Relaxed structures from a DFT study of Ca on Al's site next to Ge on Al's site in Al2O3 (R-3c)

They can include metastable forms and reference structures, such as a clean host or a free molecule. Learned potentials proposed many of the starting structures, and made any amorphous part.

A periodic cell (Al74CaGeO114, charge +2, net moment 2 μB), relaxed in HSE06:
190
Lattice="4.7529 10.9763 -4.3267 7.1293 -9.6043 -4.3267 -11.8822 -1.372 -4.3267" pbc="T T T"
O -0.734 -1.496 -11.88
O 1.643 0.114 -11.905
O -0.907 1.376 -11.914
Al -0.005 -0.001 -11.062
Al 0.016 -2.736 -10.562
Al -2.371 1.379 -10.588
Al 2.376 1.369 -10.566
O -4.018 1.28 -9.752
O -1.642 -5.372 -9.736
O -3.818 -4.119 -9.74
O 0.919 -4.116 -9.725
O -1.639 -2.854 -9.718
O 3.101 -2.857 -9.742
O -4.017 -1.259 -9.747
O 5.475 -1.265 -9.744
O 0.734 -1.249 -9.724
O -1.454 0.005 -9.744
O 3.294 -0.002 -9.735
O 0.73 1.263 -9.737
O 5.471 1.258 -9.728
O -1.65 2.859 -9.747
O 3.108 2.853 -9.741
O -3.824 4.122 -9.732
O 0.929 4.103 -9.731
O -1.648 5.38 -9.728
Al -4.765 -5.464 -8.872
Al 0.017 -5.484 -8.878
Al -2.371 -1.363 -8.893
Al 2.387 -1.382 -8.908
Al 7.126 -1.374 -8.905
Al -0.014 2.738 -8.916
Al -4.735 2.77 -8.891
Al 4.759 2.76 -8.92
Al -2.386 6.845 -8.885
Al -4.702 0.067 -8.473
Al -4.755 -8.205 -8.389
Al -2.379 -4.11 -8.383
Al 2.366 -4.109 -8.409
Al -0.015 0.007 -8.423
Al 4.753 -0.018 -8.426
Al 9.512 -0.003 -8.416
Al -2.369 4.122 -8.416
Al 2.395 4.125 -8.428
Al -4.783 8.213 -8.403
O -5.606 -1.36 -7.671
O -0.927 -9.61 -7.576
O -3.097 -8.344 -7.583
O -0.736 -6.765 -7.601
O -5.485 -6.734 -7.551
O -3.298 -5.478 -7.556
O 1.451 -5.488 -7.571
O -5.483 -4.208 -7.565
O -0.73 -4.234 -7.571
O 4.002 -4.217 -7.565
O -3.121 -2.624 -7.57
O 1.641 -2.62 -7.577
O 6.397 -2.635 -7.585
O -0.926 -1.369 -7.577
O 3.828 -1.385 -7.589
O 8.589 -1.389 -7.569
O -3.097 -0.103 -7.583
O 1.646 -0.091 -7.556
O 6.403 -0.12 -7.583
O -5.418 1.51 -7.571
O -0.734 1.495 -7.592
O 4.01 1.475 -7.564
O 8.786 1.481 -7.575
O 1.477 2.737 -7.566
O 6.206 2.737 -7.591
O -3.276 2.759 -7.569
O -5.476 4.005 -7.562
O -0.716 4.003 -7.589
O 4.045 4.014 -7.596
O 8.783 4.003 -7.574
O -7.867 5.578 -7.561
O -3.107 5.602 -7.573
O 1.656 5.594 -7.58
O -5.683 6.848 -7.552
O -0.93 6.86 -7.572
O -3.114 8.129 -7.592
O -7.39 -0.195 -7.516
Al 7.136 1.366 -6.764
Al 0.004 5.49 -6.759
Al -7.136 -6.859 -6.729
Al -2.372 -6.859 -6.732
Al 2.378 -6.858 -6.726
Al -4.716 -2.792 -6.67
Al -0.01 -2.745 -6.728
Al 4.754 -2.747 -6.736
Al 9.536 -2.694 -6.676
Al -7.002 1.422 -6.68
Al -2.373 1.372 -6.731
Ge 2.374 1.374 -6.65
Al -4.753 5.488 -6.725
Al 4.759 5.503 -6.743
Al -2.378 9.598 -6.73
Al 2.373 -1.416 -6.253
Al 7.141 -1.381 -6.269
Al -0.045 2.758 -6.265
Al 4.802 2.779 -6.277
Al -2.385 6.857 -6.254
Al 2.376 6.876 -6.263
Al 2.374 -9.599 -6.234
Al -4.755 -5.507 -6.234
Al 0.005 -5.482 -6.246
Al 4.715 -5.459 -6.241
Al -2.373 -1.363 -6.246
Al -4.706 2.762 -6.245
Al 7.125 6.842 -6.246
Al -7.146 -1.412 -6.128
Al -9.47 2.75 -6.14
O 3.147 0.075 -5.472
O -8.583 1.3 -5.495
O 0.879 1.382 -5.461
O 3.138 2.699 -5.482
O 3.106 -8.118 -5.401
O 0.922 -6.858 -5.422
O 5.661 -6.836 -5.394
O -1.646 -5.605 -5.419
O 3.092 -5.597 -5.403
O -8.781 -4.005 -5.41
O -4.028 -4.018 -5.395
O 0.723 -4.005 -5.411
O 5.475 -3.997 -5.398
O -6.196 -2.752 -5.406
O -1.468 -2.752 -5.424
O 3.298 -2.748 -5.398
O -8.812 -1.46 -5.446
O -4.029 -1.492 -5.409
O 0.718 -1.497 -5.425
O 5.5 -1.503 -5.427
O -1.649 0.118 -5.413
O -3.823 1.374 -5.403
O 5.694 1.38 -5.447
O -6.383 2.629 -5.399
O -1.661 2.644 -5.407
O -4.029 4.237 -5.401
O 0.713 4.239 -5.446
O 5.494 4.236 -5.404
O -1.474 5.481 -5.42
O 3.31 5.512 -5.424
O 0.722 6.745 -5.417
O 5.481 6.741 -5.399
O 3.094 8.34 -5.396
O 0.919 9.604 -5.403
O 7.856 -5.569 -5.348
O -6.369 0.099 -5.346
Al 4.79 -0.036 -4.659
Al 2.386 4.169 -4.671
Al 4.753 -8.233 -4.567
Al -2.37 -4.119 -4.571
Al 2.362 -4.122 -4.559
Al -0.002 -0.024 -4.569
Al -2.401 4.115 -4.557
Al 4.738 8.213 -4.554
Al -9.526 -0.01 -4.539
Al -4.721 0 -4.541
Al 2.384 -6.861 -4.089
Al 4.74 -2.75 -4.077
Al -4.751 -2.746 -4.053
Al -0.015 -2.741 -4.085
Al -2.367 1.378 -4.086
Al -0.076 5.492 -4.139
Al 4.767 5.479 -4.084
Al -7.098 1.348 -4.049
Ca 2.428 1.432 -3.694
O -0.927 -4.116 -3.252
O -0.81 -1.289 -3.261
O -0.702 1.289 -3.258
O 3.829 4.073 -3.252
O 1.616 5.406 -3.333
O 1.653 -5.393 -3.241
O 3.829 -4.117 -3.237
O -3.116 -2.867 -3.238
O 1.634 -2.904 -3.24
O -5.476 -1.265 -3.23
O 4.03 -1.239 -3.246
O 1.311 -0.233 -3.211
O -3.298 0.007 -3.241
O -5.471 1.26 -3.221
O -3.108 2.858 -3.238
O 1.483 3.289 -3.199
O -0.971 4.152 -3.237
Al -2.401 -1.376 -2.402
Al 2.352 -1.445 -2.398
Al -0.109 2.798 -2.35
Al -0.017 -0.049 -1.926
O 0.758 1.509 -1.157
O -1.65 -0.108 -1.08
O 0.907 -1.4 -1.034

A periodic cell (Al74CaGeO114, charge +1, net moment 1 μB), relaxed in HSE06:
190
Lattice="4.7529 10.9763 -4.3267 7.1293 -9.6043 -4.3267 -11.8822 -1.372 -4.3267" pbc="T T T"
O -0.732 -1.489 -11.883
O 1.646 0.115 -11.901
O -0.913 1.377 -11.908
Al -0.004 0 -11.063
Al 0.009 -2.743 -10.566
Al -2.371 1.379 -10.588
Al 2.374 1.37 -10.575
O -1.644 -5.379 -9.734
O -3.828 -4.106 -9.724
O 0.923 -4.118 -9.726
O -1.645 -2.854 -9.73
O 3.104 -2.858 -9.743
O -4.019 -1.252 -9.744
O 0.732 -1.253 -9.725
O 5.476 -1.261 -9.744
O -1.455 0.004 -9.742
O 3.294 -0.003 -9.738
O -4.017 1.282 -9.748
O 0.73 1.262 -9.736
O 5.469 1.26 -9.732
O -1.65 2.859 -9.742
O 3.105 2.852 -9.741
O -3.823 4.122 -9.73
O 0.926 4.102 -9.729
O -1.647 5.377 -9.727
Al -4.761 -5.47 -8.88
Al 0 -5.487 -8.889
Al -2.371 -1.37 -8.897
Al 2.387 -1.385 -8.911
Al 7.13 -1.373 -8.902
Al -0.013 2.736 -8.908
Al -4.738 2.77 -8.887
Al 4.756 2.76 -8.92
Al -2.385 6.843 -8.88
Al -4.703 0.067 -8.466
Al -4.756 -8.213 -8.414
Al -2.379 -4.12 -8.415
Al 2.37 -4.118 -8.411
Al -0.014 0.004 -8.423
Al 4.752 -0.019 -8.428
Al 9.51 0.003 -8.413
Al -2.364 4.12 -8.411
Al 2.391 4.125 -8.425
Al -4.782 8.219 -8.401
O -5.606 -1.362 -7.663
O -0.928 -9.609 -7.578
O -3.101 -8.343 -7.582
O -0.733 -6.763 -7.589
O -5.487 -6.74 -7.554
O -3.302 -5.478 -7.556
O 1.451 -5.489 -7.572
O -5.488 -4.212 -7.561
O -0.733 -4.234 -7.574
O 4.007 -4.221 -7.565
O -3.116 -2.627 -7.571
O 1.642 -2.626 -7.578
O 6.404 -2.627 -7.578
O -0.924 -1.372 -7.577
O 3.831 -1.394 -7.596
O 8.582 -1.35 -7.566
O -3.096 -0.104 -7.581
O 1.65 -0.096 -7.562
O 6.394 -0.113 -7.581
O -5.42 1.512 -7.565
O -0.734 1.493 -7.592
O 4.01 1.473 -7.571
O 8.782 1.489 -7.575
O 1.475 2.736 -7.564
O 6.205 2.737 -7.591
O -3.274 2.758 -7.565
O -5.475 4.007 -7.565
O -0.713 4.003 -7.578
O 4.045 4.011 -7.6
O 8.782 4.006 -7.574
O -7.844 5.594 -7.563
O -3.104 5.6 -7.572
O 1.651 5.591 -7.575
O -5.673 6.853 -7.551
O -0.931 6.858 -7.571
O -3.112 8.129 -7.593
O -7.365 -0.194 -7.516
Al 7.134 1.367 -6.761
Al -7.133 -6.86 -6.728
Al -2.376 -6.859 -6.737
Al 2.38 -6.856 -6.729
Al -4.714 -2.795 -6.676
Al -0.012 -2.75 -6.73
Al 4.761 -2.753 -6.739
Al 9.518 -2.713 -6.732
Al -7.02 1.438 -6.671
Al -2.368 1.37 -6.728
Al -4.752 5.489 -6.725
Al 0.003 5.492 -6.728
Al 4.752 5.494 -6.735
Al -2.379 9.599 -6.732
Ge 2.377 1.375 -6.646
Al 0.001 -5.487 -6.253
Al 2.374 -1.424 -6.26
Al 7.149 -1.378 -6.267
Al -9.545 2.785 -6.254
Al 4.793 2.78 -6.273
Al 2.372 -9.598 -6.238
Al -4.754 -5.509 -6.239
Al 4.738 -5.475 -6.244
Al -2.374 -1.369 -6.249
Al -4.704 2.763 -6.242
Al -0.033 2.76 -6.249
Al 7.123 6.836 -6.248
Al -2.376 6.853 -6.247
Al 2.376 6.857 -6.245
Al -7.138 -1.411 -6.128
O -8.81 -1.457 -5.452
O 3.165 0.057 -5.492
O -8.581 1.328 -5.491
O 0.876 1.358 -5.475
O 3.138 2.69 -5.484
O 3.106 -8.119 -5.402
O 0.924 -6.858 -5.421
O 5.668 -6.852 -5.407
O -1.649 -5.606 -5.417
O 3.099 -5.6 -5.405
O 7.841 -5.575 -5.357
O -8.779 -4.008 -5.411
O -4.029 -4.02 -5.396
O 0.722 -4.011 -5.412
O 5.474 -4 -5.397
O -6.197 -2.755 -5.405
O -1.469 -2.757 -5.423
O 3.298 -2.753 -5.399
O -4.03 -1.494 -5.41
O 0.718 -1.504 -5.426
O 5.503 -1.507 -5.427
O -1.652 0.111 -5.415
O -3.821 1.373 -5.402
O 5.695 1.381 -5.446
O -6.373 2.634 -5.395
O -1.655 2.64 -5.403
O -4.018 4.238 -5.401
O 0.716 4.244 -5.426
O 5.5 4.234 -5.409
O -1.459 5.492 -5.409
O 3.304 5.487 -5.412
O 5.48 6.739 -5.403
O 0.721 6.756 -5.421
O 3.092 8.334 -5.393
O 0.914 9.607 -5.407
O -6.37 0.1 -5.342
Al 4.804 -0.042 -4.664
Al 4.756 -8.231 -4.571
Al -2.374 -4.123 -4.563
Al 2.364 -4.128 -4.562
Al -9.525 0.01 -4.556
Al -0.009 -0.03 -4.564
Al -2.375 4.128 -4.554
Al 2.352 4.144 -4.574
Al -4.724 0 -4.541
Al 4.739 8.21 -4.55
Al 2.383 -6.863 -4.091
Al -4.751 -2.751 -4.053
Al 4.741 -2.754 -4.079
Al -0.017 -2.748 -4.083
Al -7.111 1.355 -4.058
Al -2.368 1.375 -4.082
Al 0.006 5.497 -4.08
Al 4.754 5.478 -4.089
Ca 2.461 1.366 -3.713
O -0.82 -1.306 -3.261
O -0.717 1.261 -3.256
O 3.846 4.073 -3.261
O 1.667 5.473 -3.264
O 1.651 -5.397 -3.242
O -0.929 -4.124 -3.248
O 3.829 -4.119 -3.237
O -3.118 -2.872 -3.239
O 1.635 -2.91 -3.241
O -5.479 -1.268 -3.232
O 4.025 -1.238 -3.25
O 1.294 -0.255 -3.204
O -3.303 0.003 -3.241
O -5.474 1.261 -3.223
O -3.105 2.857 -3.24
O 1.506 3.122 -3.213
O -0.957 4.15 -3.235
Al 2.348 -1.452 -2.393
Al -2.407 -1.387 -2.4
Al -0.05 2.777 -2.393
Al -0.023 -0.051 -1.919
O -1.657 -0.116 -1.077
O 0.739 1.482 -1.122
O 0.908 -1.407 -1.03

A periodic cell (Al74CaGeO114), relaxed in HSE06:
190
Lattice="4.7529 10.9763 -4.3267 7.1293 -9.6043 -4.3267 -11.8822 -1.372 -4.3267" pbc="T T T"
O -0.733 -1.485 -11.885
O 1.649 0.116 -11.904
O -0.913 1.376 -11.909
Al -0.001 0.002 -11.065
Al 0.011 -2.741 -10.57
Al -2.378 1.373 -10.581
Al 2.376 1.372 -10.585
O -1.647 -5.367 -9.73
O -3.831 -4.1 -9.72
O 0.922 -4.116 -9.727
O -1.639 -2.851 -9.734
O 3.104 -2.859 -9.744
O -4.01 -1.257 -9.747
O 0.735 -1.252 -9.73
O 5.477 -1.258 -9.742
O -1.452 0.002 -9.742
O 3.294 0.001 -9.74
O -4.015 1.264 -9.736
O 0.73 1.263 -9.74
O 5.469 1.263 -9.73
O -1.652 2.858 -9.744
O 3.105 2.853 -9.74
O -3.829 4.112 -9.731
O 0.924 4.106 -9.73
O -1.65 5.376 -9.728
Al -4.764 -5.468 -8.876
Al 0.001 -5.49 -8.893
Al -2.372 -1.373 -8.894
Al 2.388 -1.382 -8.912
Al 7.128 -1.367 -8.894
Al -4.739 2.741 -8.884
Al -0.015 2.739 -8.912
Al 4.755 2.76 -8.912
Al -2.379 6.861 -8.894
Al -4.75 -8.215 -8.411
Al -2.372 -4.12 -8.412
Al 2.369 -4.116 -8.414
Al -4.741 -0.008 -8.406
Al -0.015 0.007 -8.425
Al 4.754 -0.016 -8.425
Al 9.507 0.006 -8.412
Al -2.373 4.123 -8.414
Al 2.389 4.126 -8.425
Al -4.769 8.227 -8.411
O -0.925 -9.606 -7.578
O -3.101 -8.346 -7.578
O -0.729 -6.757 -7.582
O -5.487 -6.749 -7.553
O -3.297 -5.483 -7.559
O 1.454 -5.489 -7.573
O -5.486 -4.238 -7.564
O -0.723 -4.234 -7.574
O 4.005 -4.217 -7.566
O -3.078 -2.64 -7.567
O 1.643 -2.624 -7.58
O 6.398 -2.621 -7.574
O -5.579 -1.438 -7.591
O -0.913 -1.367 -7.576
O 3.829 -1.391 -7.601
O 8.578 -1.345 -7.567
O -3.093 -0.114 -7.574
O 1.649 -0.095 -7.571
O 6.394 -0.107 -7.576
O -5.427 1.502 -7.563
O -0.744 1.496 -7.601
O 4.011 1.476 -7.571
O 8.781 1.491 -7.574
O 1.469 2.736 -7.571
O 6.204 2.736 -7.58
O -3.278 2.757 -7.566
O -5.477 4.006 -7.567
O -0.719 4.006 -7.58
O 4.043 4.012 -7.601
O 8.779 4.005 -7.573
O -7.845 5.601 -7.564
O -3.105 5.601 -7.573
O 1.648 5.591 -7.576
O -5.67 6.856 -7.553
O -0.929 6.86 -7.574
O -3.112 8.126 -7.583
O -7.525 -0.125 -7.531
Al -7.132 -6.86 -6.729
Al -2.375 -6.86 -6.739
Al 2.377 -6.857 -6.729
Al -4.72 -2.771 -6.73
Al -0.008 -2.749 -6.729
Al 4.757 -2.742 -6.732
Al 9.512 -2.701 -6.73
Al -7.067 1.399 -6.714
Al -2.377 1.368 -6.732
Al 7.137 1.368 -6.729
Al -4.751 5.486 -6.729
Al -0.001 5.498 -6.729
Al 4.749 5.491 -6.732
Al -2.377 9.603 -6.739
Ge 2.376 1.372 -6.645
Al 0.001 -5.488 -6.254
Al 2.38 -1.416 -6.257
Al -0.04 2.763 -6.257
Al 4.789 2.77 -6.257
Al -2.377 6.859 -6.254
Al 2.368 -9.596 -6.243
Al -4.756 -5.499 -6.243
Al 4.734 -5.47 -6.246
Al -7.07 -1.363 -6.244
Al -2.375 -1.376 -6.249
Al 7.132 -1.368 -6.248
Al -9.543 2.792 -6.244
Al -4.728 2.752 -6.246
Al 7.123 6.835 -6.246
Al 2.372 6.861 -6.249
O -8.784 -1.47 -5.453
O 3.159 0.062 -5.499
O 0.85 1.35 -5.499
O -8.594 1.361 -5.453
O 3.12 2.705 -5.498
O 3.103 -8.119 -5.401
O 0.924 -6.858 -5.417
O 5.665 -6.852 -5.408
O -1.65 -5.604 -5.416
O 3.098 -5.6 -5.404
O 7.835 -5.571 -5.353
O -8.781 -4.016 -5.408
O -4.026 -4.015 -5.408
O 0.725 -4.014 -5.41
O 5.472 -3.997 -5.401
O -1.46 -2.759 -5.42
O 3.293 -2.757 -5.405
O -6.202 -2.75 -5.404
O -4.012 -1.492 -5.393
O 0.719 -1.507 -5.427
O 5.484 -1.489 -5.415
O -6.366 0.117 -5.353
O -1.656 0.111 -5.415
O -3.822 1.376 -5.401
O 5.698 1.377 -5.427
O -6.39 2.636 -5.408
O -1.658 2.643 -5.405
O -4.024 4.233 -5.404
O 0.711 4.247 -5.427
O 5.494 4.231 -5.405
O -1.463 5.496 -5.41
O 3.3 5.495 -5.415
O 5.478 6.739 -5.401
O 0.717 6.76 -5.42
O 3.09 8.337 -5.393
O 0.912 9.611 -5.408
Al 4.754 -8.23 -4.567
Al -2.38 -4.119 -4.567
Al 2.366 -4.126 -4.558
Al -9.506 0 -4.575
Al -0.021 -0.041 -4.567
Al 4.799 0.003 -4.567
Al -2.381 4.13 -4.558
Al 2.351 4.155 -4.567
Al -4.73 0 -4.549
Al 4.741 8.213 -4.549
Al 2.38 -6.866 -4.087
Al -0.014 -2.75 -4.079
Al -4.759 -2.745 -4.086
Al 4.745 -2.741 -4.084
Al -7.117 1.361 -4.084
Al -2.371 1.377 -4.084
Al 0.001 5.503 -4.079
Al 4.754 5.481 -4.084
Ca 2.376 1.372 -3.747
O -0.833 -1.309 -3.264
O 4.015 -1.251 -3.259
O -0.714 1.265 -3.259
O 3.828 4.103 -3.259
O 1.658 5.492 -3.264
O 1.649 -5.399 -3.239
O -0.93 -4.124 -3.247
O 3.83 -4.12 -3.24
O -3.125 -2.875 -3.24
O 1.637 -2.911 -3.236
O -5.477 -1.263 -3.232
O 1.277 -0.281 -3.204
O -3.305 0.01 -3.237
O -5.479 1.266 -3.226
O -3.107 2.859 -3.24
O 1.494 3.151 -3.204
O -0.964 4.154 -3.236
Al -2.417 -1.387 -2.403
Al 2.368 -1.439 -2.387
Al -0.054 2.785 -2.387
Al -0.023 -0.056 -1.918
O -1.658 -0.114 -1.077
O 0.742 1.482 -1.126
O 0.907 -1.405 -1.026

A periodic cell (Al74CaGeO114, charge +2, net moment 2 μB), relaxed in DD-r2SCAN (32.2% exact exchange):
190
Lattice="4.7188 10.8976 -4.2966 7.0782 -9.5354 -4.2966 -11.797 -1.3622 -4.2966" pbc="T T T"
O -0.731 -1.487 -11.8
O 1.626 0.112 -11.823
O -0.901 1.365 -11.835
Al -0.008 -0.003 -10.985
Al 0.016 -2.718 -10.493
Al -2.351 1.371 -10.522
Al 2.357 1.358 -10.495
O -1.629 -5.334 -9.671
O -3.792 -4.089 -9.675
O 0.911 -4.089 -9.662
O -1.627 -2.835 -9.654
O 3.078 -2.836 -9.678
O 5.434 -1.257 -9.68
O -3.984 -1.25 -9.684
O 0.728 -1.242 -9.659
O -1.444 0.006 -9.679
O 3.268 -0.003 -9.671
O 5.43 1.249 -9.664
O -3.985 1.279 -9.694
O 0.724 1.254 -9.671
O -1.637 2.839 -9.683
O 3.086 2.831 -9.677
O -3.797 4.095 -9.668
O 0.922 4.072 -9.666
O -1.636 5.343 -9.664
Al -0.014 2.717 -8.853
Al 4.723 2.74 -8.86
Al -4.731 -5.426 -8.813
Al 0.017 -5.45 -8.821
Al -2.349 -1.355 -8.833
Al 2.369 -1.372 -8.846
Al 7.073 -1.365 -8.847
Al -4.701 2.756 -8.833
Al -2.37 6.798 -8.828
Al 2.348 -4.08 -8.355
Al -0.013 0.007 -8.366
Al 4.716 -0.017 -8.371
Al 9.442 -0.005 -8.361
Al -4.651 0.086 -8.436
Al -2.351 4.093 -8.362
Al 2.376 4.093 -8.372
Al -4.724 -8.146 -8.335
Al -2.359 -4.083 -8.329
Al -4.754 8.154 -8.347
O -5.494 -1.392 -7.676
O -0.733 -6.719 -7.553
O -0.922 -9.542 -7.528
O -3.079 -8.284 -7.533
O -5.447 -6.687 -7.502
O 1.44 -5.451 -7.525
O -3.273 -5.44 -7.507
O -5.441 -4.181 -7.514
O -0.724 -4.205 -7.522
O 3.971 -4.185 -7.515
O -3.093 -2.609 -7.519
O 1.629 -2.602 -7.528
O 6.349 -2.617 -7.534
O -0.917 -1.359 -7.527
O 3.8 -1.374 -7.538
O 8.527 -1.381 -7.52
O -7.319 -0.218 -7.463
O -3.07 -0.099 -7.536
O 1.636 -0.086 -7.505
O 6.355 -0.119 -7.535
O -5.373 1.495 -7.525
O -0.728 1.485 -7.541
O 3.976 1.463 -7.513
O 8.721 1.47 -7.528
O -3.252 2.741 -7.52
O 1.47 2.714 -7.514
O 6.161 2.718 -7.545
O -5.439 3.975 -7.514
O -0.711 3.975 -7.54
O 4.015 3.985 -7.545
O 8.719 3.976 -7.527
O -7.813 5.534 -7.512
O -3.086 5.562 -7.525
O 1.643 5.553 -7.53
O -5.643 6.797 -7.503
O -0.924 6.812 -7.526
O -3.093 8.073 -7.545
Al -7.086 -6.809 -6.686
Al -2.354 -6.811 -6.687
Al 2.359 -6.81 -6.683
Al -0.009 -2.726 -6.684
Al 4.718 -2.725 -6.689
Al -6.952 1.386 -6.651
Al -2.355 1.364 -6.686
Al 7.083 1.357 -6.727
Al -4.719 5.447 -6.681
Al 0.003 5.451 -6.714
Al 4.724 5.464 -6.698
Al -2.363 9.53 -6.685
Al -4.67 -2.788 -6.615
Al 9.465 -2.676 -6.633
Ge 2.356 1.364 -6.599
Al 2.356 -9.531 -6.195
Al -4.721 -5.473 -6.195
Al 0.005 -5.444 -6.208
Al 4.679 -5.418 -6.202
Al -2.353 -1.352 -6.206
Al 2.355 -1.404 -6.212
Al 7.088 -1.371 -6.23
Al -4.676 2.739 -6.206
Al -0.043 2.738 -6.223
Al 4.767 2.758 -6.238
Al -2.37 6.808 -6.216
Al 2.356 6.826 -6.222
Al 7.072 6.792 -6.208
Al -7.126 -1.396 -6.074
Al -9.401 2.732 -6.103
O -8.528 1.285 -5.463
O 3.083 -8.061 -5.368
O 0.914 -6.809 -5.389
O 5.616 -6.787 -5.36
O -1.634 -5.565 -5.384
O 3.068 -5.556 -5.37
O -8.72 -3.977 -5.376
O -3.999 -3.995 -5.356
O 0.718 -3.978 -5.378
O 5.436 -3.968 -5.363
O -6.153 -2.723 -5.381
O -1.458 -2.733 -5.389
O 3.273 -2.727 -5.362
O -8.767 -1.451 -5.404
O -3.998 -1.482 -5.375
O 0.713 -1.486 -5.391
O 5.458 -1.485 -5.39
O -1.635 0.118 -5.378
O 3.121 0.078 -5.436
O -3.797 1.363 -5.369
O 0.875 1.373 -5.425
O 5.659 1.374 -5.416
O -6.342 2.602 -5.371
O -1.649 2.626 -5.373
O 3.115 2.677 -5.447
O -4.002 4.205 -5.368
O 0.708 4.209 -5.413
O 5.455 4.204 -5.37
O -1.466 5.443 -5.386
O 3.284 5.472 -5.388
O 0.715 6.696 -5.382
O 5.441 6.692 -5.364
O 3.07 8.278 -5.362
O 0.91 9.535 -5.369
O 7.799 -5.53 -5.314
O -6.322 0.09 -5.309
Al 4.747 -0.021 -4.622
Al 2.37 4.136 -4.646
Al 4.716 -8.175 -4.54
Al -2.352 -4.092 -4.539
Al 2.345 -4.092 -4.53
Al -9.466 -0.006 -4.506
Al -4.686 -0.001 -4.511
Al 0.002 -0.02 -4.541
Al -2.386 4.086 -4.529
Al 4.701 8.151 -4.524
Al 2.366 -6.81 -4.067
Al -0.016 -2.72 -4.061
Al 4.708 -2.728 -4.051
Al -2.35 1.367 -4.061
Al 4.73 5.436 -4.058
Al -0.075 5.452 -4.113
Al -4.717 -2.725 -4.026
Al -7.05 1.338 -4.031
Ca 2.423 1.428 -3.642
O 1.601 5.35 -3.299
O 1.64 -5.356 -3.222
O -0.92 -4.087 -3.233
O 3.802 -4.087 -3.219
O 1.62 -2.884 -3.221
O -3.095 -2.846 -3.218
O -5.438 -1.258 -3.209
O -0.806 -1.281 -3.242
O 4.004 -1.235 -3.219
O 1.301 -0.235 -3.193
O -3.275 0.006 -3.221
O -5.434 1.25 -3.204
O -0.697 1.281 -3.238
O -3.088 2.836 -3.22
O 1.464 3.275 -3.187
O 3.802 4.035 -3.236
O -0.967 4.123 -3.218
Al -2.385 -1.367 -2.387
Al 2.33 -1.439 -2.385
Al -0.114 2.779 -2.335
Al -0.019 -0.05 -1.918
O 0.75 1.498 -1.156
O -1.639 -0.108 -1.076
O 0.894 -1.394 -1.03
